Formula & Space group & Case & Theory & Result \\
\hline
Y$_{8}$O$_{8}$STe$_{3}$ & P4/mmm & pressure: 4 GPa & rSCAN & calculated min. direct gap 2.161 eV \\
Pb$_{3}$ZrTi$_{2}$O$_{9}$ & Pm & shear strain of +1.5% between the [100] and [010] directions & r2SCAN & mean nearest-neighbor separation 2.017 angstrom; shortest Zr–neighbor distance in the first coordination shell 1.968 angstrom; maximum first-shell Zr–neighbour separation r$_{max}$ 2.411 angstrom \\